{"formula": "RhPt3(110)", "sg": "P4/mmm", "case": "5.8 Å slab", "xc": "DFT (LDA)", "remark": "doubtful: it includes the strain energy of another functional's geometry", "surface energy per unit area [J/m^2]": 2.73}
{"formula": "L12 MnPd3", "sg": "Pm-3m", "case": "(111) surface, 8.9 Å film", "xc": "DFT-PBEsol", "surface energy per unit area [J/m^2]": 1.71}
{"formula": "TaPd2(001)", "sg": "I4/mmm", "case": "16.7 Å slab", "xc": "PET-MAD-S 1.6 (machine-learned potential)", "surface energy per unit area [J/m^2]": 2.00}
{"formula": "CaPtZnAl2(100)", "sg": "I4mm", "case": "10.3 Å slab", "xc": "DFT-PBEsol", "surface energy per unit area [J/m^2]": 1.27}
{"formula": "In4GaP5(100)", "sg": "I-4m2", "case": "6.1 Å slab", "xc": "HSEsol", "remark": "doubtful: it includes the strain energy of another functional's geometry", "surface energy per unit area [J/m^2]": 0.83}
{"formula": "RuCoCu2Al5(010)", "sg": "Imm2", "case": "12.3 Å slab", "xc": "MS-PBEl", "remark": "doubtful: it includes the strain energy of another functional's geometry", "surface energy per unit area [J/m^2]": 1.28}
{"formula": "Mg2Pd2Ga3(001)", "sg": "C2/m", "case": "18.6 Å slab", "xc": "DFT-r2SCAN", "surface energy per unit area [J/m^2]": 1.31}
{"formula": "Nb3B2", "sg": "P4/mbm", "case": "(101) surface, 7.2 Å film", "xc": "PET-OMat-S (machine-learned potential)", "surface energy per unit area [J/m^2]": 3.14}
{"formula": "Ta2NbRu2Cu(110)", "sg": "P4mm", "case": "8.5 Å slab", "xc": "DFT-HSE06", "remark": "doubtful: it includes the strain energy of another functional's geometry", "surface energy per unit area [J/m^2]": 2.28}
{"formula": "MgSc2Pd3(10-10)", "sg": "P-3m1", "case": "11.9 Å slab", "xc": "DFT-PBEsol", "surface energy per unit area [J/m^2]": 1.49}
{"formula": "MgHg2Zn2Te5(11-20)", "sg": "R3m", "case": "8.9 Å slab", "xc": "DFT-r2SCAN", "surface energy per unit area [J/m^2]": 0.22}
{"formula": "BaMgAg(100)", "sg": "I4/mmm", "case": "11.8 Å slab", "xc": "PBEsol+D3(BJ)", "remark": "doubtful: it includes the strain energy of another functional's geometry", "surface energy per unit area [J/m^2]": 0.81}
{"formula": "antifluorite Mg2Ge", "sg": "Fm-3m", "case": "(110) surface, 13.5 Å film", "xc": "DFT-r2SCAN", "surface energy per unit area [J/m^2]": 0.88}
{"formula": "Ti2Ga5(100)", "sg": "P4/mbm", "case": "13.6 Å slab", "xc": "DFT-r2SCAN", "surface energy per unit area [J/m^2]": 1.65}
{"formula": "ScPtIn2", "sg": "I4/mmm", "case": "(100) surface, 9.0 Å film", "xc": "DFT-PBEsol", "surface energy per unit area [J/m^2]": 1.02}
{"formula": "Sr2Ni3", "sg": "Immm", "case": "(100) surface, 4.2 Å film", "xc": "DFT-r2SCAN", "surface energy per unit area [J/m^2]": 0.91}
{"formula": "In4GaAs4Sb(010)", "sg": "Cm", "case": "8.6 Å slab", "xc": "DFT (LDA)", "remark": "doubtful: it includes the strain energy of another functional's geometry", "surface energy per unit area [J/m^2]": 0.61}
{"formula": "CsYCdBr6", "sg": "P312", "case": "(11-20) surface, 14.3 Å film", "xc": "optB88-vdW", "remark": "doubtful: it includes the strain energy of another functional's geometry", "surface energy per unit area [J/m^2]": 0.24}
{"formula": "Sr2MgNiIn6(10-10)", "sg": "P-3m1", "case": "17.9 Å slab", "xc": "BEEF-vdW", "remark": "doubtful: it includes the strain energy of another functional's geometry", "surface energy per unit area [J/m^2]": 0.55}
{"formula": "AuZn5", "sg": "P21/m", "case": "(010) surface, 12.0 Å film", "xc": "r2SCAN+SOC", "remark": "doubtful: it includes the strain energy of another functional's geometry", "surface energy per unit area [J/m^2]": 1.06}
{"formula": "TaV5W6(001)", "sg": "Immm", "case": "13.0 Å slab", "xc": "DFT-PBEsol", "surface energy per unit area [J/m^2]": 3.26}
{"formula": "RuRh3", "sg": "P63/mmc", "case": "(0001) surface, 8.6 Å film", "xc": "GAM", "remark": "doubtful: it includes the strain energy of another functional's geometry", "surface energy per unit area [J/m^2]": 2.07}
{"formula": "TlFeBr4", "sg": "Pnna", "case": "(001) surface, 10.1 Å film", "xc": "DFT-r2SCAN", "remark": "not the ground state", "surface energy per unit area [J/m^2]": 0.06}
{"formula": "LaYAg2", "sg": "P4/mmm", "case": "(110) surface, 10.3 Å film", "xc": "DFT-r2SCAN", "surface energy per unit area [J/m^2]": 0.92}